With PBE, we obtain for Co3N4 (F-43m, No. 216) (in the Co3O4 lattice) (remark: doubtful) an average nearest-neighbor distance ⟨d_NN⟩ of 1.880 angstrom and a mean N-site bond distance (CN = 4) of 1.940 angstrom. Calculations on InTaN2F2 (P-4m2, No. 115) with GW (G0W0 from PBE) yield a theoretical lowest direct band-gap energy E_dir of 1.994 eV.